Al₄CuMn₃ (No. 47), -1.2% (001) biaxial strain; PBEsol; net magnetic moment 0.63 μB/atom
Rh4BiP3S4 (P1), P1 order with 42% unlike pairs; PBEsol; formation energy -0.66 eV/atom